{"formula": "substitutional S on the O site near the interface of amorphous Al2O3 on monolayer MoS2", "case": "6.6 Å from interface 1 in a-Al2O3, coordinated by 3 Al", "xc": "r²SCAN+rVV10", "remark": "one site in one model; shallow levels aren't counted; includes a wider rearrangement of the stack", "stable charge with the Fermi level at the VBM of monolayer MoS2 [e]": 2, "stable charge with the Fermi level at the CBM of monolayer MoS2 [e]": 0.00}